Calculated properties

monoclinic ScIn2SiSe2 (C2/c, monoclinic), at 1 GPa
functional: r²SCAN
unit-cell edge length a: 6.893 Å
unit-cell parameter b: 12.48 Å
unit cell dimension c: 6.761 Å
crystal density: 5.520 g/cc
mean nearest-neighbour distance: 2.713 Å
average of the 6 shortest interatomic distances from the Se site: 2.909 Å

orthorhombic Y-Ti-Ni compound YTiNi (Pnma, orthorhombic), on the lattice of ScTiNi
functional: r²SCAN
mean density of states in a window of roughly ±0.4 eV centred on E_F: 0.774 states/eV per atom
G_VRH: 31.89 GPa
Young's modulus (Voigt–Reuss–Hill average): 89.18 GPa
Poisson's ratio (Voigt–Reuss–Hill average): 0.398
longitudinal sound velocity v_l (polycrystalline): 5.394 km s⁻¹
speed of sound (shear waves, polycrystal): 2.220 km s⁻¹

trigonal Pd-Ni-Ag-In compound PdNi2Ag2In (P3m1, trigonal)
functional: SevenNet-l3i5 (machine-learned potential)
ΔH_f: 0.02 eV atom⁻¹

Rb2SnBr2I2 (I4/mmm), on the lattice of Rb2GeBr2I2
functional: r²SCAN
hole effective mass (harmonic mean over directions): 0.083 m_e
G_VRH: 7.37 GPa
Young's modulus (Voigt–Reuss–Hill average): 20.09 GPa
elastic stiffness coefficient c11: 65.08 GPa
elastic stiffness coefficient c12: 11.13 GPa

tetragonal zirconium titanium oxide ZrTiO4 (P-421m, tetragonal), +1% uniaxial strain along [001]
functional: GGA-PBEsol
mean transverse normal strain: -0.340 %

cubic Cr-Ga compound CrGa12 (Im-3, cubic)
functional: GGA-PBEsol
remark: without LO-TO splitting
ω_max(Γ): 204 cm⁻¹

cubic Li-Cd-Sn compound Li2CdSn (F-43m, cubic), on the lattice of Li2MgSn
functional: HSE
calculated band-gap energy: 0.00 eV

cubic cesium lithium iridium oxide Cs2LiIrO6 (Fm-3m, cubic)
functional: GGA-PBEsol
crystal density: 6.266 g/cc
mean nearest-neighbour distance: 2.136 Å
unit-cell edge length a: 8.409 Å
average of the 6 shortest interatomic distances from the Li site: 2.340 Å

hexagonal vanadium molybdenum sulfide V2MoS6 (P-6m2, hexagonal)
functional: sX-LDA
calculated band-gap energy: 0.00 eV

rhombohedral lithium rhodium sulfide LiRhS2 (R-3m, rhombohedral)
functional: HSE
calculated minimum direct band gap: 2.126 eV

TiCo (Pm-3m), -3.6% uniaxial strain along [111]
functional: BEEF-vdW
cell volume per atom: 13.1 Å3/atom

monoclinic Y6Sb5S (C2/m, monoclinic), on the lattice of Y6As5S
functional: r²SCAN
mean nearest-neighbour distance: 2.829 Å
average of the 6 shortest interatomic distances from the Sb site: 2.913 Å

tetragonal Ru-Mn-Al compound RuMn2Al3 (P4/mmm, tetragonal)
functional: WC
net magnetic moment μ: 0.69 μ_B/atom

monoclinic GeFBr (P21/m, monoclinic)
functional: HSE06+BSE
589 nm refractive index with excitonic contributions included: 2.648

MnFe3S4 (P-42m)
functional: SevenNet-0 (machine-learned potential)
ΔH_f: -0.38 eV atom⁻¹

trigonal rubidium sodium molybdenum fluoride RbNaMoF6 (P312, trigonal)
functional: vdW-DF2
ΔH_f: -2.95 eV atom⁻¹

orthorhombic tantalum vanadium silicide TaV2Si6 (C222, orthorhombic), +3% biaxial strain in the (001) plane
functional: vdW-DF3-opt2
cell volume per atom: 14.1 Å3/atom

rhombohedral La2Te2S (R-3m, rhombohedral), -3% biaxial strain in the (0001) plane
functional: rev-vdW-DF2
calculated minimum direct band gap: 0.731 eV

Ba2LaAu (Pmmn)
functional: PET-OMat-S (machine-learned potential)
lowest zone-centre optic mode frequency (negative when imaginary): 19.60 cm⁻¹

rhombohedral lutetium bismuth oxide LuBiO2 (R-3m, rhombohedral)
functional: r²SCAN
unit-cell edge length a: 3.435 Å
unit cell dimension c: 20.72 Å
crystal density: 9.786 g/cc
mean nearest-neighbour distance: 2.285 Å
shortest O–X distance (X in the first shell): 2.250 Å
longest O bond length in the first coordination shell: 2.390 Å

monoclinic AlTeS (P21/c, monoclinic), +4.5% shear strain between [010] and [001]
functional: HSE
mean density of states in a window of roughly ±0.4 eV centred on E_F: 0.169 states/eV per atom

hexagonal Co-Pt-Ni compound CoPtNi6 (P-6m2, hexagonal)
functional: HISS
cell volume per atom: 12.7 Å3/atom

tetragonal manganese cobalt phosphide MnCoP2 (P4/mmm, tetragonal), at 6 GPa
functional: HSE
calculated band-gap energy: 0.00 eV

Rh3Cu2 (R-3m)
functional: WC
mean density of states in a window of roughly ±0.2 eV centred on E_F: 1.075 states/eV per atom